Calculations on an O atom (neighbours Ga at 1.87 Å (which has 4 O), Ga at 2.02 Å (5 O), In at 2.27 Å (6 O); 5.47 Å from the defect) at an O vacancy holding one H (charge 0; as H on metal; the missing O was bonded to 2 In, 1 Ga and 1 Zn; nearest metals Ga at 1.8 Å, Zn at 2.0 Å, In at 2.3 Å, In at 3.6 Å and In at 3.7 Å) in melt-quenched amorphous InGaZnO4 (quench rate 270 K/ps) with r²SCAN (remark: a learned potential made the glass; this form is never the stable one in HSE06) yield a net s spin on the atom (in its PAW sphere) of 0.009 electrons and a net p spin on the atom (in its PAW sphere) of 0.051 electrons.